PBE run on Pb3SnTe4 in P4/mmm, no. 123, +2.4% isotropic strain within the (001) plane finished: strain along the (001) plane normal = -0.164 %
PBEsol run on Mg2SSe in P-4m2, +2% biaxial strain in the (001) plane finished: strain along the (001) plane normal = -3.075 %
r2SCAN run on LaBiAl2O6 in I-42m, no. 121, +2.4% isotropic strain within the (001) plane finished: strain along the (001) plane normal = -1.895 %
PBE run on MnFeCo2Pt2Ni2 in P4/mmm, no. 123, -1.2% isotropic strain within the (001) plane finished: strain along the (001) plane normal = 1.607 %